Computed values

With PBEsol on HSE06 geometries, we obtain for La(Hf)–Si(Hf) in baddeleyite-type HfO2 (charge 0, spin 1/2, about C1 symmetry, nucleus: Hf with 7 O at 2.04 to 2.23 Å, 2.17 Å from the atom with the most spin) (remark: a lower, rearranged state exists; the isotropic part lacks core polarization) a ¹⁷⁷Hf isotropic hyperfine parameter a_iso of -8.58 MHz and a ¹⁷⁷Hf anisotropic hyperfine parameter b (A∥ = a + 2b) of -0.40 MHz. Calculations on interstitial C in monoclinic ZrO2 (space group P21/c) (net spin 1 μB at charge -3 and 0 μB at charge -4, in a metastable form at charge -3) with DD-r2SCAN (remark: one charge is never the lowest (negative U); the same atoms are lower as another defect) yield a mass-weighted displacement ΔQ between charge states -3 and -4 of 6.06 amu^½ Å and a maximum displacement of any atom between the q = -3 and q = -4 geometries of 0.48 Å. With DFT (PBEsol), we obtain for the band of the bend of SiH bonded to B and two Si (mixed with the rock of BH2 bonded to two Si; the higher in wavenumber of 2 such; one mode per cell) at the reacting site after the step BH3(g) + H* → BH2* + H2(g) (at a surface Si atom) on H-covered Si(001)-2×1 (2.4 nm² cell) (remark: not checked against measurements; other bonds also changed, which the equation doesn't show; the product may have lower forms) an IIR per cell (E ⊥ surface) of 0.0 km/mol. Calculations on an O atom (bonded to 2 In and 1 Ga; to 2 In, 1 Ga and 1 Zn without the defect; 2.87 Å from the defect) at interstitial H (charge -1; as a hydroxyl; nearest metals Ga at 2.5 Å, In at 2.7 Å, In at 2.8 Å, In at 3.0 Å and Ga at 3.0 Å) in amorphous multicomponent oxide with In, Ga and Zn cations in a mole ratio of 2:3:1 with HSE06 on r2SCAN geometries (remark: such values missed their lab check; a learned potential made the glass; it may ionize in a larger cell; metals trap two of the electrons, and in HSE06 such forms are almost never as stable as charge +1) yield a ¹⁷O quadrupole coupling C_Q (eQV_zz/h) of 5.96 MHz. With r2SCAN meta-GGA, we obtain for an O atom (neighbours Zn at 1.97 Å (which has 3 O), Zn at 1.98 Å (4 O), Zn at 1.98 Å (3 O), Zn at 1.98 Å (4 O); 2.65 Å from the defect) at an O vacancy (charge 0; the missing O was bonded to 4 Zn; nearest metals Zn at 1.5 Å, Zn at 1.8 Å, Zn at 1.9 Å, Zn at 2.5 Å and Zn at 3.3 Å) in amorphous Ga-Zn oxide (Ga:Zn = 1:5) (remark: such values missed their lab check; a learned potential made the glass) a ¹⁷O quadrupole coupling C_Q (eQV_zz/h) of -3.72 MHz and an asymmetry parameter η of the electric field gradient tensor of 0.72. With r2SCAN meta-GGA, we obtain for interstitial P diffusion in NbSi2 (space group P6_222) (kick-out of Si by P, highest saddle point for 3D diffusion, P coordinated by 4 Si and 4 Nb, host Si atoms displaced from their lattice sites) a nearest P–Si separation of 2.21 Å, a nearest P–Nb separation of 2.51 Å and an off-center displacement of P from the vacancy at the nearest ideal Si site of 1.48 Å. With r2SCAN on r2SCAN+rVV10 geometries, we obtain for an I atom (bonded to In of the surface) of reacted SiH2I2 (split into H2ISi (on In and P) and I (on In)) on bare InP(110) (coverage 0.68 per nm²) (remark: other products may be lower) a Bader effective charge of iodine in the ground state of -0.49 e, an I Bader charge (core-hole state, incl. hole charge) of 0.14 e and an adsorbate Bader electron gain in the core-hole state (overstates charge transfer) of 0.34. With r2SCAN ΔSCF on r2SCAN+rVV10 geometries, we obtain for a Si atom (in a molecule with no bond to the surface; bonded to 3 H and N) of intact adsorbed SiH3(NiPr2) on amorphous InGaZnO4 surface at a coverage of 6.9 OH per nm² (at a coverage of 0.86/nm²) (remark: not checked against measurements; one small patch, and a learned potential made the glass; the surface is metastable, as it has a lower form) a Si 2p3/2 XPS chemical shift vs. the Si atom bonded to 3 H and N in the free SiH3(NiPr2) molecule of -0.71 eV, a ΔEi of the Si 2p3/2 level w.r.t. Si bonded to 3 H and N in gaseous SiH3(NiPr2) of 0.31 eV and a final-state (screening) contribution to the Si 2p3/2 core-level shift relative to Si bonded to 3 H and N in gaseous SiH3(NiPr2) of -1.02 eV. With RPBE on r2SCAN geometries, we obtain for K diffusing by the vacancy mechanism in MoP (space group P-6m2) (substituting for Mo, as a complex with a vacant Mo site) (remark: the same calculation in r2SCAN missed its lab check; a structure wasn't relaxed in its final electronic state; an upper bound) a diffusion activation energy at constant vacancy concentration of 3.28 eV. Calculations on the gas-phase ligand exchange Mo((CH3)3CN)2(N(CH3)2)2 + BH3 → MoH((CH3)3CN)2(N(CH3)2) + BH2N(CH3)2 with PW6B95-D3(BJ)//ωB97X-D3(BJ) (remark: not checked against measurements) yield a 298 K enthalpy of the transition structure for elementary step 2 of 2 on the singlet PES relative to infinitely separated reactants of -113.2 kJ/mol. With r2SCAN ΔSCF on r2SCAN+rVV10 geometries, we obtain for a surface Cu atom (bonded to 9 Cu, and to N of the adsorbate; 0.1 Å above the adsorbate-free surface's top heavy atom; one of 2 alike) beside the adsorbed product of the step NH3 → NH2* + H* (NH3 dissociates at a bond to H) on clean Cu(111) surface (at a coverage of 1.14/nm²) (remark: the product may have lower forms) a Cu 2p3/2 core-level binding energy relative to EF (calibrated against one experimental peak) of 932.48 eV, a ΔEB(Cu 2p3/2) relative to the substrate line of -0.32 eV, a Cu 2p3/2 initial-state shift vs. the substrate line of -0.14 eV and a Cu 2p3/2 XPS shift due to final-state effects, measured from the substrate's own peak of -0.18 eV. Calculations on a (001)-oriented Pt2Si surface (space group I4/mmm) (relaxed 1×1 slab with Si and Pt terminations, thickness 17.9 Å, interlayer spacing at the cut 1.49 Å, outermost Si of the Si-terminated surface) with r2SCAN meta-GGA yield an out-of-plane displacement Δz from the bulk site (positive outward) of -0.06 Å, an in-plane displacement from the bulk position of 0.00 Å, a Bader effective charge Q of 1.07 e and a nearest Si–Pt separation of 2.416 Å. Calculations on an S atom (in SH; bonded to H, and to 3 La of the surface) of reacted H2S (split into SH (on La) and H (on O)) on pristine hexagonal La2O3(0001) (at a coverage of 0.83/nm²) with r2SCAN ΔSCF on r2SCAN+rVV10 geometries (remark: its lab check passed, but had no case like this; other products may be lower; a little less sure, as it converged slowly) yield a BE(S 2p3/2) relative to E_vac of the surface prior to adsorption (single-line experimental calibration) of 166.07 eV. With HISS, we obtain for interstitial oxygen close to the interface of Al2O3 with the (0001) face of 4H-SiC (0.5 Å into the amorphous Al2O3 from interface 2, the C face, (000-1), of 4H-SiC against Al2O3, bonded to 3 Al at charge 0, bonded to 4 Al at charge -2, Fermi level at the VBM of 4H-SiC, against O2 molecules) (remark: one site in one model; includes a wider rearrangement of the stack; the defect moves or rebonds away from this site; its depth differs with its charge; not checked against measurements) an E_f (q = -2) of 0.66 eV. With RPBE at r2SCAN's lattice, we obtain for Mg(Si)–Ti(Si) in 4H-SiC (4H polytype, charge -1, C1 symmetry, local vibrational mode: the 3rd highest of 4, mostly of atoms other than the defect's Mg, in a phonon gap) (remark: its lab check passed, but had no case like this) a harmonic frequency of 666 cm^-1. Calculations on one HCl molecule in amorphous GeSe2 network (at the bottleneck of one simulation cell, centered 1.69 Å from the nearest atom of the unperturbed glass, shortest guest–host contact H···Se 2.20 Å) with rev-vdW-DF2 on r2SCAN+rVV10 geometries (remark: not checked against measurements; a learned potential made the glass; the gas only turns or shifts at the saddle; the barrier is only a lower bound for its path; a lower path may be missing; counted from a lower form of the glass; the top is approximate, as no saddle converged) yield a diffusion barrier (highest point on the lowest-barrier path through the glass, relative to the lowest-energy site) of 1.10 eV. With r2SCAN meta-GGA, we obtain for Fe on Si's site near the interface of pseudomorphic Si0.75Ge0.25 on Si(001) (2.1-Å depth into Si0.75Ge0.25 relative to interface 1, bonded to 4 Si atoms) (remark: one site in one model; one charge is only metastable) an E(-1/-2) − EV, with EV of Si0.75Ge0.25 of 0.70 eV. Calculations on rock salt GaN with Mg on 4.17% of the cation sites and Sn on 4.17% of the cation sites (stress-free, one quasi-random Ga44Mg2Sn2N48 cell) with DFT-LDA (remark: the same calculation in r2SCAN+rVV10 missed its lab check) yield an energy relative to the wurtzite-type (B4) structure of 796.1 meV per formula unit. With PBEsol on r2SCAN geometries, we obtain for one impact of a neutral 15 eV Ar atom on rearranged form of amorphous SiO2 with F (incident along the normal, aimed at a point 0.1 Å from the highest atom, which is F, on a line that passes 0.10 Å from F 0.8 Å above the top and 1.02 Å from Si 0.4 Å below the top, slab at 0 K) (remark: not checked against measurements; a longer run might end differently; one trajectory, not a mean; a learned potential made the glass) a long-term energy change, relaxed Ar-bearing slab and sputtered species at rest, relative to the intact slab plus the free Ar projectile of 3.42 eV. Calculations on the protonolysis reaction NiHCl(g) + H2(g) → NiH2(g) + HCl(g) with collision-limit rate theory on PW6B95-D3(BJ)//ωB97X-D3(BJ) (remark: the same calculation in ωB97M-V missed its lab check on rates; no saddle was found, and the real rate may be far lower; a ground state's spin is unsure; one step's saddle wasn't found in DFT) yield a base-10 logarithm of an upper limit to the limiting high-pressure rate constant k∞ in cm³ molecule⁻¹ s⁻¹ at 100 °C of -28.4, a base-10 logarithm of an upper limit to the limiting high-pressure rate constant k∞ in cm³ molecule⁻¹ s⁻¹ at 200 °C of -24.2, a base-10 logarithm of an upper limit to the limiting high-pressure rate constant k∞ in cm³ molecule⁻¹ s⁻¹ at 300 °C of -21.5 and a base-10 logarithm of an upper limit to the limiting high-pressure rate constant k∞ in cm³ molecule⁻¹ s⁻¹ at 400 °C of -19.6. Calculations on a Zn atom (neighbours O at 1.90, 1.90, 2.10 and 2.19 Å; nearest metal Zn at 3.05 Å; 4.84 Å from the defect) at an O vacancy holding one H (charge 0; as H on metal; the missing O was bonded to 1 Ga and 3 Zn; nearest metals Zn at 1.8 Å, Zn at 1.9 Å, Ga at 1.9 Å, Ga at 2.9 Å and Zn at 3.0 Å) in amorphous Ga-Zn oxide (Ga:Zn = 1:1) with r2SCAN meta-GGA (remark: a learned potential made the glass; it may ionize in a larger cell; this form is never the stable one in HSE06) yield a spin-up minus spin-down s-electron count in the atomic PAW sphere of 0.008 electrons, a p contribution to the atom's net spin in its projector augmented-wave (PAW) sphere of 0.002 electrons and a d-projected spin population within the atomic PAW sphere of 0.001 electrons. With r2SCAN+rVV10, we obtain for hexafluoroacetylacetone (enol) adsorbed on GaN(0001), with NH2 on three in four of the top Ga atoms and NH3 on the rest (not dissociated, surface concentration 0.95E14 cm-2) (remark: not checked against measurements; the slab has an unscreened polarization field; at best metastable, as a reacted form is lower in r2SCAN+rVV10) an E_slab+ads − E_slab − E_ads,free of -0.74 eV. Calculations on the dissociation of adsorbed HCHO into adsorbed HCO and H on F-precovered Mo(110) (10.7 F atoms per nm²) (slab cell with a surface area of 1.12 nm²) with RPBE//rev-vdW-DF2 (remark: not checked against measurements; the layer rearranges into a higher form than its reference, and a lower one may exist; the layer has a lower arrangement that the search missed) yield a reaction energy at infinite separation of the adsorbed species of -0.45 eV. Calculations on dissolved La in IrSi (space group Pnma) (Δμi ≤ 0 and vacancy E_f ≥ 0 as the only bounds on the rich limits, no limits from other compounds) with PBEsol on r2SCAN geometries (remark: the same calculation in r2SCAN missed its lab check; may not be converged with the cell's size; this route is in doubt) yield an equilibrium activation energy for diffusion by the Si vacancy mechanism, relative to its most stable site (Ir-rich limit) of 1.88 eV and an equilibrium activation energy for diffusion by the Si vacancy mechanism, relative to its most stable site (Si-rich limit) of 4.96 eV. Calculations on gaseous InCl2(AsH3) (name: (arsine)dichloroindium) with binary-encounter-Bethe (BEB) theory on G0W0 levels//ωB97X-D3(BJ) (remark: not checked against measurements) yield an energy of the electron-impact ionisation cross-section maximum of 65 eV. Calculations on a C(i) center in Ta (space group P4_2/mnm) (C at its preferred site, with 7 Ta in its coordination shell) with r2SCAN meta-GGA (remark: rough, from a coarse k-mesh) yield a relaxation volume of 5.8 Å³. With ωB97X-D3(BJ), we obtain for the gas-phase TS for protolytic formation of Si(CH3)2(OH)2 from Si(CH3)3(OH) and H2O with release of CH4 (via the spin-singlet route) a magnitude of the imaginary wavenumber of 1315 cm^-1, a length of the additional Si-H bond between the two reactants of 1.85 Å, a Mayer bond order for the additional inter-reactant Si-H bond of 0.14 and a sum of Hirshfeld atomic charges Σq over the fragment from reactant 1 of -0.02 e. Calculations on the reaction Hf(N(CH3)2)(NH2)(Cp)* → Hf(NH2)(Cp)* + N(CH3)2* on Hf/N-terminated HfN(100) with harmonic transition-state theory on r2SCAN+rVV10//rev-vdW-DF2 (remark: the same calculation in rev-vdW-DF2 missed its lab check on barriers) yield a log₁₀ of the forward rate constant kf (s⁻¹) at 200 °C of 2.0, a log₁₀ of the forward rate constant kf (s⁻¹) at 300 °C of 3.9, a log₁₀ of the forward rate constant kf (s⁻¹) at 400 °C of 5.3 and a 300 °C reverse rate constant per site at unit coverages, log10(k/s⁻¹) of 5.1. Calculations on an Zn atom dissolved interstitially in amorphous Cu50Ta50 (largest interstitial voids as initial sites, relaxed, arithmetic mean over sites) with r2SCAN meta-GGA (remark: not checked against measurements; a learned potential made the glass) yield a heat of solution relative to bulk Zn of 0.29 eV and a transition-state solution energy for the easiest hop, relative to bulk zinc of 1.17 eV. Calculations on a Rh(N) center in TiN (space group Fm-3m) (Δμi ≤ 0 and vacancy E_f ≥ 0 as the only bounds on the rich limits, no limits from other compounds) with RPBE on r2SCAN geometries (remark: not checked against measurements) yield a solution energy of Rh under Ti-rich conditions, relative to bulk Rh of 3.98 eV and a solution energy of Rh under N-rich conditions, relative to bulk Rh of 5.74 eV. With r2SCAN meta-GGA, we obtain for the Ga vacancy at the Sb core of the 30° Shockley partial in GaSb (space group F-43m) (Burgers vector 1/6⟨112⟩, line along ⟨110⟩, glide plane (111), core structure: glide set, with its core atoms paired along the line, one defect per 17.3 Å of line) (remark: not checked against measurements; includes the potential of a charged line, which depends on the cell) a Fermi level above the bulk VBM at which the defect at the core changes between charge states -1 and -2 of 0.21 eV. Calculations on cleavage of Si-O in Si(CF3)(OH)2-OSiH3 by HF in water, Si(CF3)(OH)2-OSiH3 being a cluster model of either a low-k film or a silane monolayer (3 additional explicit water molecules, 1 M etchant, associative mechanism) with ωB97M-V/SMD//B3LYP-D4 (remark: this method missed its lab check) yield a Gibbs energy change ΔG for forming the prereaction complex from the separated reactants at 25 °C of 15.4 kJ/mol, a Gibbs energy change at 25 °C on going from the separated reactants to transition state 1 (Si-F formation accompanied by 2 H transfers) of 29.2 kJ/mol, a relative Gibbs energy of intermediate 1 (adduct, 25 °C, separated reactants = 0) of 8.3 kJ/mol, a ΔG(separated reactants → adduct Int2) at 25 °C of 27.2 kJ/mol and a Gibbs free energy change from the separated reactants to the product complex at 25 °C of 18.3 kJ/mol.